Formula & Symmetry & Case & Theory & Remark & Surface energy [J m⁻²] \\
\hline
Al$_3$CuRu & #107 & (110) surface, 8.8-Å-thick slab & DFT (r2SCAN) & - & 1.38 \\
B$_2$InNb$_4$P & #187 & (11-20) surface, 8.2-Å-thick slab & PET-OMAD-S (machine-learned potential) & - & 2.67 \\
ScZr$_8$ & #191 & (10-10) surface, 14.9-Å-thick slab & DFT (PBEsol) & - & 1.97 \\
Hf$_4$N$_4$V & #87 & (110) surface, 9.8-Å-thick slab & r2SCAN+SOC & doubtful: it includes the strain energy of another functional's geometry & 2.88 \\